Computed values

[MACE-MPA-0 (machine-learned potential)] Ti2NbHf2C5 [R3m], +1.5% biaxial strain in the (0001) plane, other dimensions held: ΔE vs. the undeformed cell = 9.776 meV per atom, average in-plane stress (tensile positive) = 8.882 GPa
[LDA] GaCuO2 [Cmc21], at 5 GPa (remark: doubtful): density of states within about 0.2 eV of the Fermi energy = 0.130 states/eV per atom
[PBE] Cr2FeS2Se2 [C2/m], +1.6% biaxial strain in the (001) plane: unit-cell parameter a = 12.87 Å, b-axis length = 3.548 Å, cell length c = 6.157 Å, density = 5.095 g/cc, nearest-neighbor distance averaged over all atoms = 2.452 Å, shortest Se–X distance (X in the first shell) = 2.483 Å
[PBE] InKPI [R3m]: volume = 32.2 Å^3/atom
[PBE] TiSi2C3 [P63mc] (remark: without LO-TO splitting): highest phonon wavenumber at q = 0 (without LO–TO splitting) = 840 cm-1
[PBE] SnNbS4, sheet: work function Φ = 5.67 eV
[WC] double perovskite OsCdBa2O6, at 3 GPa: magnetic moment per atom = 0.20 μ_B/atom
[LDA] SnNbSi4Ge6 [C222] (remark: doubtful): density of states within about 0.4 eV of the Fermi energy = 0.307 states/eV per atom
[PBE] Hf2ZrNbTe8 [P-3m1]: density of states within about 0.4 eV of the Fermi energy = 0.412 states/eV per atom
[optB88-vdW] HgZnSe2 [P3m1]: volume = 26.9 Å^3/atom
[WC] HfZr2O6 [P-3m1], at 7.5 GPa: calculated bandgap energy = 3.41 eV
[PBEsol] NiMnCl4 [P4/nbm]: density of states within about 0.4 eV of the Fermi energy = 0.526 states/eV per atom, degree of spin polarisation around EF = 99.02 %